Computed values

| Formula | Space group | System | lab value | Theory | Result |
|---|---|---|---|---|---|
| Hf2Si2PI | #99 | - | - | PBE | minimum optical phonon frequency ω_min at the Γ point (imaginary modes negative) 69.86 cm⁻¹ |
| Hf2Zr2Si3Ge | #6 | - | - | SevenNet-l3i5 (machine-learned potential) | minimum optical phonon frequency ω_min at the Γ point (imaginary modes negative) 86.77 cm⁻¹ |
| MoSeTe | - | atomically thin sheet | - | LDA | minimum optical phonon frequency ω_min at the Γ point (imaginary modes negative) 139.5 cm⁻¹ |
| Mg2PtHg | #194 | - | - | PET-OMAD-S (machine-learned potential) | minimum optical phonon frequency ω_min at the Γ point (imaginary modes negative) -26.50 cm⁻¹ |
| W3Ta5 | #10 | - | - | EAM (force field) | minimum optical phonon frequency ω_min at the Γ point (imaginary modes negative) 88.47 cm⁻¹ |
| rock-salt NaI | - | (001)-plane biaxial strain: +2.4% | unstrained NaI (Fm-3m): refractive index 1.77 (single crystal, at 589.3 nm); unstrained NaI (NaCl structure, Fm-3m): electronic permittivity 2.91 (square of refractive index) | PBE | minimum optical phonon frequency ω_min at the Γ point (imaginary modes negative) 79.10 cm⁻¹; average electronic part of the relative permittivity 3.269; orientationally averaged refractive index in the long-wavelength limit 1.808; signed birefringence (nε − nω) 0.000 |
| HfTi2VO8 | #47 | - | - | CHGNet 0.3.0 (machine-learned potential) | minimum optical phonon frequency ω_min at the Γ point (imaginary modes negative) -216.0 cm⁻¹ |
| ordered CdS0.5Se0.5 | #160 | (0001)-plane biaxial strain: +1.5% | - | PBEsol | minimum optical phonon frequency ω_min at the Γ point (imaginary modes negative) 38.11 cm⁻¹ |
| SrFeSO2 | P4/mmm | - | - | PET-OMat-S (machine-learned potential) | minimum optical phonon frequency ω_min at the Γ point (imaginary modes negative) -120.4 cm⁻¹ |
| Sn2GeSiO8 | Pm | - | - | PBEsol | minimum optical phonon frequency ω_min at the Γ point (imaginary modes negative) 121.1 cm⁻¹ |
| CaBe2As2 | #164 | +1% strain applied along the [0001] axis | - | PET-OMAD-S+D3(BJ) (machine-learned potential) | minimum optical phonon frequency ω_min at the Γ point (imaginary modes negative) 96.24 cm⁻¹ |
| ZnSiN2 | #156 | (11-20)-plane biaxial strain: +3% | - | PET-MAD-S 1.6 (machine-learned potential) | minimum optical phonon frequency ω_min at the Γ point (imaginary modes negative) 177.2 cm⁻¹ |
| Sr2ZrRuO6 | #123 | - | - | MACE-MPA-0 (machine-learned potential) | minimum optical phonon frequency ω_min at the Γ point (imaginary modes negative) -79.22 cm⁻¹ |
| wurtzite GaN | P63mc | -1% uniaxial strain along [0001] | unstrained GaN (P63mc): electronic permittivity 5.5; unstrained GaN (wurtzite, P63mc): refractive index 2.35 (at 1000 nm) | PBEsol | minimum optical phonon frequency ω_min at the Γ point (imaginary modes negative) 138.4 cm⁻¹; average electronic part of the relative permittivity 5.792; orientationally averaged refractive index in the long-wavelength limit 2.407 |
| Sr2TiHfO6 | I4/m | - | - | PBE | minimum optical phonon frequency ω_min at the Γ point (imaginary modes negative) -33.30 cm⁻¹ |
| Cd2Zn6S7Se | #8 | - | - | PET-MAD-S 1.6 (machine-learned potential) | minimum optical phonon frequency ω_min at the Γ point (imaginary modes negative) 39.93 cm⁻¹ |